DFT results

HSE06 gives the complex formed by a substitutional Fe impurity at the Ga site and interstitial Li in wurtzite gallium(III) nitride (charge 0, spin 2, about Cs symmetry, nucleus: Ga with 4 N at 1.91 to 1.96 Å, 3.06 Å from the atom with the most spin, mean of 2 alike) (remark: the isotropic part lacks core polarization) an isotropic ⁶⁹Ga hyperfine coupling a of 9.43 MHz and an axial ⁶⁹Ga hyperfine coupling b (A∥ = a + 2b) of 0.72 MHz.